First-principles data

Within GGA-PBEsol, w-boron nitride (at 6 gigapascals) is found to have a change in volume of -1.497 %.
Within GGA-PBEsol, Be (beryllium) (P63/mmc) (at 4.5 gigapascals) is found to have a change in volume of -3.370 %.
hcp lutetium (at 8 gigapascals) was studied in GGA-PBEsol, where its change in volume equals -12.10 %.